Task: estimate the r²SCAN+U result for orthorhombic FeGaF5 (space group Immm, no. 71).
Answer: electron DOS effective mass 0.51 m_0, conduction-band effective DOS at room temperature 9.1e+18 cm^-3, energy of the next same-spin conduction band above the lowest conduction band 0.66 eV, mdh* 41 m_0, 300 K effective density of valence-band states NV 6.6e+21 cm^-3 and E(VB) − E(VB−1) in the spin channel of the valence-band maximum 1.70 eV

Task: estimate the DFT (r2SCAN) result for orthorhombic Ga2SiO4F2 (space group Pnma, no. 62).
Answer: elastic constant C11 293 GPa, elastic constant C12 87.2 GPa, elastic constant C13 120 GPa, elastic constant C22 246 GPa, elastic constant C23 84.3 GPa and elastic constant C33 236 GPa